Computed values

Within PBEsol, Fe$_\text{Si}^{0}$ in Zr$_{3}$FeAl$_{3}$Si$_{2}$ (P31m) (27-atom supercell, referenced to the pure elements) is found to have an E$_{f}$ of 0.76 eV. the In$_{2}$AlNAs$_{2}$ (11$\bar{2}$0) surface (P3m1) (film thickness 3.9 Å) was studied in r2SCAN+D3(BJ)-ATM, where its surface energy per unit area equals 0.56 J m⁻². Within PBEsol, the (11$\bar{2}$0) face of InGaZnO$_{4}$ (indium gallium zinc oxide) (R3m) (film thickness 5.0 Å) (remark: doubtful: the cells may differ in a second way, such as a distortion that only some of them made, so their differences needn't come from the stated change) is found to have a valence band maximum below the vacuum level of 5.86 eV. the Cd$_{2}$OSe (110) surface (Cmc2$_{1}$) (film thickness 7.2 Å) was studied in LDA (remark: doubtful: the cells may differ in a second way, such as a distortion that only some of them made, so their differences needn't come from the stated change), where its CBM depth below vacuum equals 4.73 eV. PdPt3Se8 (R-3) was studied in MACE-MPA-0 (machine-learned potential), where its ΔH$_{f}$ equals -0.24 eV per atom. A neutral In vacancy (site 4 of 4) in In2GaP2As (Cm) (36-atom cell) was studied in OFR2 (remark: doubtful: the moment doesn't fit the electron count, so bands are partly filled on this k-mesh), where its total spin magnetic moment of the cell equals 0.666 μB and its maximum spin magnetic moment on a single atom equals 0.270 μB. Within PBEsol, the (010) face of monoclinic InGaAl₃As₅ (Cm, monoclinic) (slab thickness = 8.1 Å) is found to have a computed minimum direct band gap of 1.259 eV. Al$_{2}$BiSbO$_{8}$ (Cmmm) was studied in r2SCAN, where its V/N equals 10.7 A^3/atom. LiYS$_{2}$ (R$\bar{3}$m) was studied in PET-OMat-S (machine-learned potential), where its V/N equals 20.4 A^3/atom. Rb$_\text{Cs}$ in CsCaHF$_{2}$ (P4/mmm) (site fraction 1/8) was studied in HSE06, where its computed largest energy gap near the Fermi level equals 5.497 eV and its computed energy gap between occupied and unoccupied states equals 5.497 eV. H$_\text{i}^{0}$ in CoPd$_{6}$Zn (P4/mmm) (32-atom supercell, referenced to the pure elements) was studied in PET-OMat-S (machine-learned potential), where its E$_{f}$ equals -0.13 eV. Mo$_\text{Sc}$ (site 2 of 2) in Sc$_{6}$PTe$_{3}$Se$_{2}$ (C2/m) (site fraction 1/18) was studied in HSE06, where its mean density of states in a window of roughly ±0.4 eV centred on E$_{F}$ equals 0.315 states/eV per atom. Within PBEsol, V$_\text{Mg}^{0}$ in MgGa$_{12}$ (Im$\bar{3}$) (supercell of 52 atoms, under magnesium-rich conditions) (remark: doubtful: the cell's symmetry or starting geometry may have kept it from a lower structure) is found to have an E$_{f}$ of 0.25 eV. Within PET-MAD-S 1.6 (machine-learned potential), Nb3MoCN2 (Immm) (remark: without LO-TO splitting) is found to have a top zone-centre optical mode of 593 1/cm. The (100) surface of YCuOSe (P4/nmm) (7.7 Å film) was studied in r2SCAN+D3(BJ)-ATM, where its valence band maximum below the vacuum level equals 3.66 eV. Within PBEsol, AuIn$_{6}$Bi$_{2}$ (P2/m) is found to have a V/N of 28.3 A^3/atom. Within PBEsol, the Ni$_{2}$GaP (001) surface (P2$_{1}$/c) (film thickness 7.8 Å) is found to have a mean density of states in a window of roughly ±0.2 eV centred on E$_{F}$ of 0.529 states/eV per atom. Within HSE06, Se$_\text{P}$ in K$_{2}$NaInP$_{2}$ (C2/c) (site fraction 1/8) (remark: doubtful: the moment doesn't fit the electron count, so bands are partly filled on this k-mesh) is found to have a computed largest energy gap near the Fermi level of 1.572 eV, a computed energy gap between occupied and unoccupied states of 0.000 eV, a total spin magnetic moment of the cell of 0.750 μB and a maximum spin magnetic moment on a single atom of 0.091 μB. Within HSEsol, Ir$_{7}$NiGe$_{4}$ (C2/m) is found to have a computed bandgap energy of 0.00 eV. Ge$_\text{Si}$ (site 3 of 3) in Mn$_{3}$Fe$_{8}$Si$_{5}$ (Pm$\bar{3}$m) (20% Ge doping) was studied in MS-PBEl, where its mean density of states in a window of roughly ±0.4 eV centred on E$_{F}$ equals 0.522 states/eV per atom, its spin polarization P close to the Fermi level equals 96.71 %, its total spin magnetic moment of the cell equals 9.001 μB and its maximum spin magnetic moment on a single atom equals 2.841 μB. Hf$_\text{Nb}^{0}$ in HfTa$_{4}$Nb$_{2}$C$_{7}$ (P$\bar{1}$) (28-atom supercell) was studied in PBEsol, where its mean density of states in a window of roughly ±0.4 eV centred on E$_{F}$ equals 0.293 states/eV per atom. Within PBEsol, Cu2CdGeSeS3 (Cm) is found to have a median of the energy distribution of optical transitions of 3.340 eV and a mixing energy relative to Cu$_{2}$CdGeSe$_{4}$ and Cu$_{2}$CdGeS$_{4}$ in the I$\bar{4}$2m structure of 3.159 meV/atom. Within r2SCAN, Sr substituting for Ba in Ba4Ca5 (I4/mmm) (1 in 12) is found to have a mean density of states in a window of roughly ±0.4 eV centred on E$_{F}$ of 1.429 states/eV per atom. Ir$_\text{Sb}$ (site 1 of 2) in Ca$_{2}$Sb$_{2}$O$_{7}$ (calcium pyroantimonate) (Imma) (site fraction 1/8) was studied in mBJ, where its total spin magnetic moment of the cell equals 2 μB and its maximum spin magnetic moment on a single atom equals 1.321 μB. Within LDA, Ag$_{3}$Cu$_{4}$ (I4mm) is found to have a mean density of states in a window of roughly ±0.4 eV centred on E$_{F}$ of 0.293 states/eV per atom. Within r2SCAN, Co$_\text{Ir}^{0}$ in IrRhCo$_{2}$ (I$\bar{4}$m2) (36-atom supercell, referenced to the pure elements) is found to have an E$_{f}$ of -0.11 eV. Within LDA, the Pb$_{5}$Sn$_{2}$Se$_{7}$ (001) surface (C2/m) (film thickness 9.5 Å) (remark: doubtful: it includes the strain energy of another functional's geometry) is found to have a surface energy per unit area of 0.39 J m⁻². A (100)-oriented film of BaRh$_{2}$GeP (≈8 Å thick, Rh → Ru substitution at the outermost Rh sites) was studied in HISS, where its workfunction equals 4.17 eV. The (11-20) surface of CoCu6Al (R-3m) (6.0 Å film) was studied in PBEsol, where its surface energy per unit area equals 1.74 J m⁻². Ga$_{2}$Se$_{5}$ (C2/m) was studied in HSE06+D3(BJ), where its effective mass of electrons equals 0.20 m_e. Te$_\text{Bi}$ in SrCuBi (P$\bar{6}$m2) (site fraction 1/8) was studied in PET-MAD-S 1.6 (machine-learned potential), where its energy of substitution equals -0.99 eV. A neutral W vacancy (next to 9 Nb and 5 W) in Nb4W3 (P1) (35-atom cell, W-rich) was studied in r2SCAN+SOC (remark: doubtful: it includes the strain energy of another functional's geometry), where its E$_{f}$ equals 3.43 eV.